When Gd-doped monoclinic HfO<sub>2</sub> (P21/c) with Gd on 6.25% of cation sites and charge-compensating vacancies on 1.56% of O sites (clamped to the polar phase's (001) plane at -2% biaxial strain, in its own lowest orientation, one quasi-random Hf30Gd2O63 cell) is calculated with r2SCAN+rVV10, the calculated density is 10.254 g/cc and the effective polar phonon frequency is 358 cm^-1.